First-principles data

NbW in Pm-3m was studied in GGA-PBEsol, where its density equals 13.95 g/cc, its mean nearest-neighbour distance equals 2.776 Å, its mean nearest-neighbour (NN) distance of niobium for a coordination number of 8 equals 2.776 Å and its mean nearest-neighbour (NN) distance of tungsten for a coordination number of 8 equals 2.776 Å. Ba in Im-3m was studied in GGA-PBEsol, where its density equals 3.922 g/cc and its mean nearest-neighbour (NN) distance of barium for a coordination number of 8 equals 4.227 Å. As measured, it has a density of 3.59 g/cm³. ordered AlAs0.5P0.5 in R-3m was studied in GGA-PBEsol, where its density equals 3.906 g/cc, its mean nearest-neighbour distance equals 2.547 Å, its cell parameter a equals 3.605 Å, its c equals 18.11 Å and its avg. NN distance at the As site (6 neighbors) equals 2.623 Å. In2GaP3 in I-4m2 was studied in GGA-PBEsol, where its density equals 4.612 g/cc, its mean nearest-neighbour distance equals 2.460 Å, its cell parameter a equals 4.046 Å, its c equals 17.26 Å and its avg. NN distance at the Ga site (4 neighbors) equals 2.396 Å. Within GGA-PBEsol, hcp Y in P6_3/mmc is found to have a density of 4.706 g/cc, a mean nearest-neighbour distance of 3.485 Å, a cell parameter a of 3.598 Å, a c of 5.598 Å and an avg. NN distance at the Y site (12 neighbors) of 3.542 Å. In the lab, Y (P63/mmc) shows a density of 4.478 g/cm³ (α, hcp) and a = 3.648, c = 5.732 Å (α, 298 K). Nb3VFe4Sb4 in P-43m was studied in GGA-PBEsol, where its density equals 8.617 g/cc, its mean nearest-neighbour distance equals 2.525 Å, its cell parameter a equals 5.852 Å, its mean nearest-neighbour (NN) distance of niobium for a coordination number of 4 equals 2.543 Å and its mean nearest-neighbour (NN) distance of vanadium for a coordination number of 4 equals 2.508 Å. Within GGA-PBEsol, hcp Tl is found to have a density of 11.84 g/cc, a mean nearest-neighbour distance of 3.380 Å, a cell parameter a of 3.494 Å, a c of 5.424 Å and an avg. NN distance at the Tl site (12 neighbors) of 3.437 Å. Experimentally, it has a density of 11.85 g/cm³ (α, hexagonal, 293 K) and a = 3.457, c = 5.525 Å (293 K). epsilon-FeSi was studied in GGA-PBEsol, where its density equals 6.517 g/cc, its mean nearest-neighbour distance equals 2.260 Å, its cell parameter a equals 4.406 Å and its avg. NN distance at the Fe site (13 neighbors) equals 2.520 Å. Experimentally, it has a density of 6.1 g/cm³ and a = 4.488 Å (cubic).